Computed values

compound	system	functional	remark	calculated mean energy of the lowest Pb p level in the gap (above the valence band edge) [eV]	calculated bottom of the lowest Pb p level in the gap (above the valence band edge) [eV]	calculated top of the lowest Pb p level in the gap (above the valence band edge) [eV]	filling of the lowest Pb p level in the gap [%]	share on Pb of the lowest Pb p level in the gap [%]
lead-doped 4H-SiC (P6_3mc) containing 3.0×10²¹ cm⁻³ of substitutional Pb_C (6.25% of that sublattice)	periodic array of neutral dopants, site beside 4 Si (hexagonal), at the undoped r2SCAN lattice, site symmetry 3m, no spin-orbit coupling	HSE06 on r²SCAN geometries	not checked against measurements; the structure may be peculiar to so small a cell; another form is close in energy, and other methods may prefer it; the doped cell is a semimetal	1.36	1.26	1.44	100	35